Calculated properties

crystal & space group & system & functional & remark & result \\
\hline
diamond cubic Si & Fd3̄m & substitutional Te next to substitutional Se (Te_Si–Se_Si), charge +2, atom: Si with 3 Si at 2.34 to 2.35 Å and 1 Se at 2.40 Å, 2.4 Å from the defect & HSE06 ΔSCF on r²SCAN geometries & such values missed their lab check; one k-point can split like atoms by about 0.3 eV; the frozen core may make Si's shifts 10 to 20% too large & EB(Si 2p) − EB(Si 2p, perfect crystal) 1.30 eV \\
m-HfO₂(001), aminated, with bridging NH₂ and bridging OH densities of 3.8 and 3.8 per nm² respectively & - & band of the N-H stretch of weakly hydrogen-bonded NH bonded to two Hf and Si (one mode per cell) at the reacting site after the step N-H* + SiMe3(NMe2) → N-SiMe3* + HNMe2, cell area 1.1 nm² & rev-vdW-DF2 & not checked against measurements; the product may have lower forms & per-cell infrared absorption intensity for light polarized normal to the surface 3.2 km/mol \\
polar orthorhombic (Pca21) Hf₀.₇₅Zr₀.₂₅O₂ with Ge on 6.25% of the cation sites & - & no applied stress, Hf₂₃Zr₇Ge₂O₆₄ quasirandom supercell (one configuration), homogeneous reversal via polar-spacer layer interchange & r2SCAN & the same calculation in r2SCAN+rVV10 missed its lab check; another path to the same state is lower; real films switch at far lower fields & forward-switching intrinsic Ec, from the steepest gradient of the energy–polarization path 10.0 MV/cm; backward-switching intrinsic Ec, from the steepest gradient of the energy–polarization path 9.5 MV/cm \\
gaseous RhH(CO)3 & - & name: tricarbonylhydridorhodium & G0W0@ωB97X-D3(BJ)//ωB97X-D3(BJ) & not checked against measurements & EB of occupied level 7 (numbered from the HOMO, degenerate levels grouped) 16.4 eV; EB of occupied level 8 (numbered from the HOMO, degenerate levels grouped) 16.6 eV; EB of occupied level 9 (numbered from the HOMO, degenerate levels grouped) 17.1 eV; EB of occupied level 10 (numbered from the HOMO, degenerate levels grouped) 19.4 eV; EB of occupied level 11 (numbered from the HOMO, degenerate levels grouped) 19.7 eV; EB of occupied level 12 (numbered from the HOMO, degenerate levels grouped) 35.5 eV \\
the reaction Hf(NH2)F* → Hf(NH2)* + F* on Hf/N-terminated HfN(100) & - & - & harmonic transition-state theory on optB88-vdW//rev-vdW-DF2 & the same calculation in rev-vdW-DF2 missed its lab check on barriers & log10 of the forward rate coefficient in s⁻¹ at 200 °C -4.4; log10 of the forward rate coefficient in s⁻¹ at 300 °C -1.4; log10 of the forward rate coefficient in s⁻¹ at 400 °C 0.7; log10 of the backward rate constant in site⁻¹ s⁻¹ at 300 °C and unit coverages 6.6 \\
an O vacancy with added 2 H near the interface of HfO2 on Ge(001) & - & 0.4 Å into the amorphous HfO2 from interface 1, the upper (001) face of Ge against HfO2 & HSE06 & one site in one model; the passivant doesn't stay bonded at the defect; not checked against measurements & ΔE_pass (molecular H₂ reference, EF at Ge midgap, negative if exothermic) -1.54 eV \\
amorphous oxide of Ga and Zn in the atomic ratio 5:1 & - & Ga atom (bonded to 4 O; 3.06 Å from the defect) at interstitial H (charge -1; as H on metal; nearest metals Ga at 1.5 Å, Ga at 2.4 Å, Ga at 2.6 Å, Ga at 3.0 Å and Ga at 3.1 Å) & r2SCAN & not checked against measurements; a learned potential made the glass; usually not the lowest form at this charge; without the cell's charged background, about 0.2 eV higher per unit of positive charge; with the core hole its sign may differ & initial-state gallium 1s core-electron binding energy minus its mean value in the film without defects -0.29 eV; initial-state Ga 1s core-level binding energy shift relative to the same atom in the defect-free structure -0.04 eV \\
tetragonal Al₃Hf & I4/mmm & freestanding 3.05-nm-thick (112)-oriented thin film, D0₂₂ structure, 13 atomic layers, 300 K, current along [111̄] & PBEsol on rescaled r²SCAN geometries & not checked against measurements & ballistic conductance normalised to width 13.1 G₀/nm; Sharvin conductance per unit area 0.333 ×10¹⁵ S/m²; specific ballistic conductance (G/A) divided by its bulk value 0.687; σ/σ_bulk in the constant relaxation time approximation with τ = τ_bulk 0.466 \\
wurtzite AlN & - & N vacancy next to Sc on the Al site (V_N–Sc_Al), charge +2, spin 1/2, about Cs symmetry, nucleus: Sc with 3 N at 2.01 to 2.06 Å, part of the defect and with the most spin & r²SCAN on HSE06 geometries & - & Voronoi spin population of the atom 0.239 electrons \\
amorphous oxide of Ga and Zn in the atomic ratio 2:1 & - & Ga atom (with a share of the trapped electrons; neighbours O at 1.86, 1.86 and 1.97 Å; nearest metal Ga at 2.57 Å; 1.44 Å from the defect) at an O vacancy (charge 0; the missing O was bonded to 2 Ga and 1 Zn; nearest metals Ga at 1.4 Å, Zn at 1.7 Å, Ga at 1.8 Å, Zn at 3.3 Å and Ga at 3.5 Å) & r2SCAN & a learned potential made the glass & excess s-electron population in the atomic sphere over that of the same atom in the absence of the defect 0.08 \\
gaseous SbH2(OtBu) & - & name: (tert-butoxo)dihydridoantimony & binary-encounter-Bethe (BEB) theory on G0W0 levels//ωB97X-D3(BJ) & not checked against measurements & total electron-impact ionization cross section at 70 eV 18.8 Å²; total electron-impact ionization cross section at 100 eV 18.2 Å²; total electron-impact ionization cross section at 200 eV 14.2 Å²; total electron-impact ionization cross section at 500 eV 8.21 Å²; total electron-impact ionization cross section at 1000 eV 4.95 Å² \\
hydroxylated monoclinic ZrO₂(1̄11) surface (4.5 bridging OH/nm²) & - & surface Zr atom (bonded to 6 O, and to O of the adsorbate; 1.6 Å below the adsorbate-free surface's top heavy atom) beside adsorbed atomic O, surface coverage 0.75 nm⁻² & HSE06 ΔSCF on r²SCAN+rVV10 geometries & its lab check passed, but had no case like this; its calibration, in a metal, may not carry over; a bond of the surface opens; less sure for a transition metal in a compound & Zr 3d5/2 binding energy (referenced to the vacuum level of the adsorbate-free surface, calibrated to one measured line) 186.08 eV \\
gaseous AlC8H22N3 in the saturated vapor over solid Al2(NHtBu)2(NMe2)4 & - & molecular crystal, space group P21/c, Z = 2 in the primitive cell & rev-vdW-DF2 & this method missed its lab check on differences between like compounds; melting and decomposition are ignored; this method overstates metal-organics' vapor pressures, on average over tenfold; this functional's sublimation energies depend on the pseudopotentials & equilibrium mole fraction at the temperature corresponding to a vapor pressure of 1 mmHg 1.4e-06 \\
one V atom adsorbed on the Ta-terminated side of a clean θ-TaN(0001) slab & - & - & RPBE & the same calculation in r2SCAN+rVV10 missed its lab check on metal adatoms & atomic adsorption energy with respect to the isolated atom (negative means binding) -4.442 eV \\
amorphous Al3O3N & - & reaction Al-O + HBr → Al-Br + H-O of one molecule with one Al-O bond, at one 1.79 Å bond picked as typical, with the attacked Al bonded to 2 O and 2 N, and the leaving O to 3 Al at angles of 119° and 139° to the bond & r²SCAN+rVV10 & a learned potential made the glass; other bonds change too; the molecule falls apart with no barrier; includes a lasting rearrangement of the glass & change in zero-point energy on reaction (from the free molecule and the empty glass) 0.18 eV \\
the 180° domain wall on (010) in polar orthorhombic (Pca21) Zr0.875Ti0.125O2 & - & with the tetragonal pattern reversed and the polar layers in register, which is locally Pbca, one random arrangement of 168 sites & HSE06 on r²SCAN+rVV10 geometries & not checked against measurements & domain wall energy 22 mJ/m²; ⟨Eb⟩ for one-step motion of a flat wall, oxygen crossing the cation plane 207 mJ/m² \\
cubic ordered Ga₀.₂₅Al₀.₇₅P & P4̄3m & Fe in an interstitial position (Feᵢ), alloy with ordered site occupancies & r2SCAN & a lower state may be missing & no. of unpaired electrons for defect charge +3 5; no. of unpaired electrons for defect charge +2 4; no. of unpaired electrons for defect charge +1 3; no. of unpaired electrons for defect charge 0 2; μ_Fe in the PAW sphere at defect charge state q = +3 3.31 μ_B; μ_Fe in the PAW sphere at defect charge state q = +2 3.10 μ_B \\
reaction Al(CH3CH(CH2)CH3)(dmap)* → Al(CH3CH(CH2)CH3)* + dmap* on Al/Cu-terminated η2-CuAl(001) (axes b < c < a) & - & dmap: 1-dimethylamino-2-propoxide & RPBE//rev-vdW-DF2 & DFT didn't follow the whole path & energy barrier for the surface reaction from the adsorbed initial state 1.37 eV \\
4H-SiC & P63mc & vacancy of C next to interstitial H, on the hexagonal site of C, net spin 0 μB at charge +3 and 1 μB at charge +2, in a metastable form at charge +3 & HSE06 & one charge is never the lowest (negative U); other motions may carry the capture; the carrier changes its orbital on the way; one vibration describes it poorly; such barriers missed their lab check, and real ones can be far lower & non-radiative electron-capture barrier by Marcus theory, starting from charge state +3 0.91 eV \\
ZB InP & - & P vacancy next to Mg on the In site (V_P–Mg_In), charge +1, spin 1/2, about C3v symmetry, nucleus: P with 4 In at 2.52 to 2.59 Å, 2.52 Å from the atom with the most spin, mean of 3 alike & r²SCAN on HSE06 geometries & this charge is never the stable one; the isotropic part lacks core polarization & A_iso(³¹P) 20.5 MHz; ³¹P dipolar HFC A_dip (A∥ = A_iso + 2A_dip) 10.3 MHz \\
H interstitial in an amorphous In-Y mixed oxide (In:Y = 5:1 by moles of metal) & - & one H–In bond (1.72 Å) and one H–Y bond (2.19 Å), first O neighbour of H at 2.52 Å, defect in the -1 charge state & r2SCAN & a learned potential made the glass; this method's wavenumbers just missed their lab check & highest hydrogen mode frequency, harmonic 1934 cm⁻¹; Bader charge of H -0.45 e \\
YAG (Y3Al5O12) & Ia-3d & Ir on Al's site, on the 16a site with 6 O neighbours at a mean 1.92 Å & DD-RSH-CAM & spin-orbit coupling matters here, and is left out; less sure for a partly filled d or f shell; the carriers may be the host's own; a charge may not be stable; the host's gap may be too wide & (+3/+2) charge transition level above the VBM 1.16 eV; (+3/+2) charge transition level below the CBM 6.92 eV; (0/-1) charge transition level above the VBM 6.90 eV; (0/-1) charge transition level below the CBM 1.18 eV; (-1/-4) charge transition level above the VBM 7.18 eV; (-1/-4) charge transition level below the CBM 0.90 eV \\
alpha-GaN & - & Sc on the Ga site next to Ca on the Ga site (Sc_Ga–Ca_Ga), charge 0, spin 1/2, about C1 symmetry, nucleus: N with 3 Ga at 1.96 to 1.99 Å and 1 Ca at 2.25 Å, with the most spin & HSE06 & - & p-projected spin magnetization within the atom's PAW sphere 0.508 electrons \\
zinc-blende Si₀.₅Ge₀.₅ & F4̄3m & Sb on the Si site next to B on the Si site (Sb_Si–B_Si), an ordered alloy, charge 0, Cs symmetry, local vibrational mode: the 3rd highest of 3 & r2SCAN & - & mode kinetic energy fraction on the defect B 0.92; kinetic energy distribution (KED) fraction for one germanium atom 2.15 Å from the defect's boron 0.04; angle of the mode eigenvector to a ⟨111⟩ axis at the defect's boron atom 17 deg \\
α-cristobalite SiO2(101) with 4.9 single silanols per nm² & - & etch step (*O)3Si(OH) + HF(g) + H2O(g) → (*O)2SiF(OH) + *OH + H2O(g) (HF breaking the Si-O back bond, with H2O as the proton's relay), 1.63 nm² cell & transition-state theory on HSE06-D3(BJ)//r²SCAN+rVV10 & r2SCAN+rVV10 missed its lab check on barriers; the products lie above the transition state & log10 of the first-order rate constant in s⁻¹ for reaction of the adsorbed reactant at 25 °C -10.1; log10 of the first-order rate constant in s⁻¹ for reaction of the adsorbed reactant at 250 °C -0.5 \\
Pca2₁ HfO₂ with Sr on 3.12% and Mo on 3.12% of the cation sites & - & stress-free, Hf₃₀SrMoO₆₄ SQS supercell, one configuration & r2SCAN & not checked against measurements & Hill bulk modulus, BH 192 GPa; G_VRH 107 GPa \\
an extra S atom in amorphous Ta4N5 & - & in one cell, at the most stable site, with nearby atoms Ta 2.45, Ta 2.47, Ta 2.53, Ta 2.54, Ta 2.62, N 2.77 Å away, without zero-point energy & RPBE on rescaled r²SCAN geometries & not checked against measurements; a most stable site has a host atom moved to another place, and a lower one may have been missed; a learned potential made the glass & E_sol (most stable site, per atom, vs. triplet S₂ gas) -1.83 eV \\
elementary step Al(CH₃)ClF* → AlClF* + CH₃* on RuAl(110) with mixed Al/Ru termination & - & - & harmonic transition-state theory on RPBE//rev-vdW-DF2 & - & log10 of the forward rate coefficient in s⁻¹ at 200 °C 10.1; log10 of the forward rate coefficient in s⁻¹ at 300 °C 10.5; log10 of the forward rate coefficient in s⁻¹ at 400 °C 10.8; log10 of the backward rate constant in site⁻¹ s⁻¹ at 300 °C and unit coverages 10.5; log10 of the probability of reaction per surface impingement from the gas at 300 °C 0.0 \\
S/Cu(100) with 15.8 S atoms nm⁻² adsorbed on the originally clean surface & - & 1.01 nm² surface cell & r²SCAN+rVV10 & a rebuilt layer, which a real surface needn't reach & mean Bader charge before the modification, lifted surface Cu bonded to 3 S of the added atoms -0.02 e; mean net Bader charge after modification, lifted surface Cu atoms bonded to 3 added S atoms 0.48 e; Cu–Cu distance prior to modification, averaged over the intact back bonds of a lifted surface Cu that ends up bound to 3 added S 2.518 Å; final (post-modification) average length of the surviving Cu–Cu back bonds of a lifted surface Cu that has gained 3 S from the added atoms 2.534 Å \\
a-InGaZnO₄ (cooling rate 3 K/ps) & - & Zn atom (bonded to 4 O; 3.87 Å from the defect) at interstitial H (charge -1; as a hydroxyl; nearest metals Ga at 2.4 Å, Zn at 2.4 Å, In at 2.5 Å, In at 2.8 Å and Ga at 3.3 Å) & HSE06 on r²SCAN geometries & such values missed their lab check; a learned potential made the glass; it may ionize in a larger cell; metals trap two of the electrons, and in HSE06 such forms are almost never as stable as charge +1; includes a lasting rearrangement of the glass; the sign means little, as η is near 1 & electric quadrupole interaction constant C_Q(⁶⁷Zn) 24.5 MHz \\
amorphous In₂O₃ & - & In atom (bonded to 5 O; 3.50 Å from the defect) at an O vacancy (charge +2; the missing O was bonded to 3 In; nearest metals In at 2.3 Å, In at 2.3 Å, In at 2.6 Å, In at 3.0 Å and In at 3.5 Å) & r2SCAN & not checked against measurements; a learned potential made the glass; includes a lasting rearrangement of the glass; without the cell's charged background, about 0.2 eV higher per unit of positive charge; with the core hole its sign may differ & initial-state indium 1s core-electron binding energy minus its mean value in the film without defects 0.40 eV; initial-state In 1s core-level binding energy shift relative to the same atom in the defect-free structure -0.10 eV \\
dissociation of adsorbed MoI₄ into adsorbed MoI₃ and I on H-covered, Si-terminated tetragonal MoSi₂(112) (7.3 H nm⁻²) & - & surface cell area 1.24 nm² & rev-vdW-DF2 & this method missed its lab check on clean surfaces' barriers; the surface itself rearranges; the layer rearranges into a higher form than its reference, and a lower one may exist & apparent activation barrier, referenced to the gas-phase reactant -2.00 eV \\